Formula, Space group, System, Method, Remark, Total magnetic moment per atom [μ_B/atom]
tetragonal Sr2CaRuO6, I4/m, biaxially strained by -1.6% in the (001) plane, HSE12s, -, 0.20
tetragonal Co3Bi, I4/mmm, -, LDA+SOC, -, 0.71
hexagonal CrMoPt6, P-6m2, -, r²SCAN, doubtful: two programs disagree under PBEsol, 0.41
tetragonal TiTaNiGa5, P4/mmm, keeping the TiTaNiAl5 lattice, r²SCAN, -, 0.19